DFT results

AlHfInTi [I4/mmm, tetragonal] | PET-OMAD-S (machine-learned potential) | formation energy per atom -0.31 eV per atom
Ni12Sb3Ti [P4/mmm, tetragonal] | HSE06 | formation energy per atom -0.22 eV per atom
As4BeMgSi2 [I-4, tetragonal], neutral missing silicon atom (site 2 of 2), 64-atom simulation cell | vdW-DF2 | computed width of the largest electronic gap close to E_F 0.974 eV | computed HOMO-LUMO gap 0.000 eV
YRh2As2 [P4/nmm] | LDA (remark: doubtful: it includes the strain energy of another functional's geometry) | formation energy per atom -0.91 eV per atom